{"formula": "monoclinic AsIn₆P₅", "sg": "C2", "xc": "r2SCAN+D3(BJ)-ATM", "E_form [eV per atom]": -0.37}
{"formula": "hexagonal YH3O3", "sg": "P63/m", "case": "(10-10) surface, 10.8 Å film", "xc": "N12-SX", "electron affinity (EA) [eV]": 1.30}
{"formula": "triclinic In₃La₂SSe₅Y", "sg": "P1", "xc": "DFT (PBEsol)", "mean atomic volume [Å³/atom]": 28.8}
{"formula": "rhombohedral Co₃Fe₂Ni₂(11-20) surface", "sg": "R3m", "case": "thickness t = 4.9 Å", "xc": "r2SCAN meta-GGA", "workfunction [eV]": 4.30}
{"formula": "monoclinic Ba₄Ca₃Sr₂(010) surface", "sg": "C2/m", "case": "thickness t = 9.3 Å", "xc": "r2SCAN+rVV10", "surface energy [J/m^2]": 0.43}
{"formula": "tetragonal Au₃PdZr₂", "sg": "P4mm", "case": "neutral Pd-on-Au antisite (next to 5 Au and 5 Zr), 24-atom supercell, referenced to the pure elements", "xc": "r2SCAN-L", "remark": "doubtful: it includes the strain energy of another functional's geometry", "E_f [eV]": -0.53}
{"formula": "tetragonal zinc indium selenide (ZnIn₂Se₄)", "sg": "P-42m", "lab value": "ZnIn2Se4 (phase not stated): band gap = 1.82 eV (single crystal, photoelectric measurements)", "xc": "HSE06 hybrid DFT", "calculated largest E_g near the Fermi energy [eV]": 1.815, "calculated energy gap between occupied and unoccupied states [eV]": 1.815}
{"formula": "cubic MgOSc₃", "sg": "Pm-3m", "case": "neutral O-site vacancy, 40-atom supercell, referenced to the pure elements", "xc": "DFT-LDA", "remark": "doubtful: it includes the strain energy of another functional's geometry", "E_f [eV]": 7.40}
{"formula": "monoclinic CaMnO₆Si₂", "sg": "C2/c", "case": "substitutional Ga impurity at the Si site, 1 in every 8 substituted", "xc": "PBEsol+U", "remark": "not the ground state", "net spin magnetic moment per cell [μ_B]": 19, "largest single-site spin moment (m_max) [μ_B]": 4.643}
{"formula": "hexagonal GaHf₅Sb₃", "sg": "P6₃/mcm", "case": "substitutional Bi impurity at the Sb site, 1 in every 12 substituted", "xc": "optB88-vdW", "remark": "doubtful: it includes the strain energy of another functional's geometry", "substitution energy E_sub [eV]": 0.90}
{"formula": "cubic Al₁₂Ru(001) surface", "sg": "Im-3", "case": "thickness t = 3.7 Å", "xc": "HSE06 hybrid DFT", "remark": "doubtful", "DOS within ~0.2 eV of E_F [states/eV per atom]": 0.345}
{"formula": "L10 RhV", "case": "substitutional Fe impurity at the vanadium site, 1 in every 16 substituted", "xc": "DFT (PBEsol)", "a [Å]": 2.693, "lattice parameter c [Å]": 3.617, "⟨d⟩ from the doped site to its 12 NNs [Å]": 2.597, "relative change in volume per atom [%]": -0.515}
{"formula": "ZnTiO3", "sg": "Cmc21", "case": "(110) surface, 11.8 Å film", "xc": "DFT (PBEsol)", "surface energy [J/m^2]": 1.03}
{"formula": "beta-technetium trichloride", "xc": "r2SCAN+D3(BJ)", "a [Å]": 6.057, "b-axis length [Å]": 9.486, "lattice parameter c [Å]": 6.255, "mass per unit volume [g/cm³]": 3.952, "mean nearest-neighbour (NN) spacing [Å]": 2.360, "β angle of the conventional unit cell [degrees]": 107.2}
{"formula": "triclinic HfLi₂Na₂O₄", "sg": "P-1", "xc": "mBEEF", "calculated band gap [eV]": 4.01}
{"formula": "monoclinic Ge₃Ni₂O₈(110) surface", "sg": "C2/m", "case": "thickness t = 14.6 Å", "xc": "r2SCAN meta-GGA", "electron affinity (EA) [eV]": 4.84}
{"formula": "tetragonal AlFeO₆Sr₂", "sg": "P4/mmm", "case": "substitutional Si impurity at the Al site, 1 in every 4 substituted", "xc": "r2SCAN meta-GGA", "largest single-site spin moment (m_max) [μ_B]": 2.897}
{"formula": "rhombohedral CdO₃Pb(0001) surface", "sg": "R-3", "case": "thickness t = 10.0 Å", "xc": "DFT (PBEsol)", "electron affinity (EA) [eV]": 6.01}
{"formula": "monoclinic C₅Nb₆", "case": "substitutional Cd impurity at the Nb site (site 2 of 2), 1 in every 18 substituted", "xc": "r2SCAN meta-GGA", "substitution energy E_sub [eV]": 4.39}
{"formula": "tetragonal magnesium acetylide (MgC₂)", "sg": "P4₂/mnm", "case": "(100) face, thickness t = 3.9 Å", "xc": "PET-OMAD-S (machine-learned potential)", "surface energy [J/m^2]": 1.12}
{"formula": "rhombohedral AsNTi₂", "sg": "R3m", "xc": "DFT (PBEsol)", "mean atomic volume [Å³/atom]": 12.5}
{"formula": "monoclinic Al₅As₆In", "sg": "C2", "xc": "GW (G0W0@PBE)", "calculated largest E_g near the Fermi energy [eV]": 1.816, "calculated energy gap between occupied and unoccupied states [eV]": 1.816}
{"formula": "orthorhombic dicobalt carbide (Co₂C)", "sg": "Pnnm", "case": "(001) face, thickness t = 5.7 Å", "xc": "DFT (PBEsol)", "net spin moment [μ_B/atom]": 0.39}
{"formula": "cubic Li₃Nb₄O₁₂Sr", "sg": "Im-3", "case": "substitutional N impurity at the O site, 1 in every 24 substituted", "xc": "DFT (PBEsol)", "substitution energy E_sub [eV]": 3.28}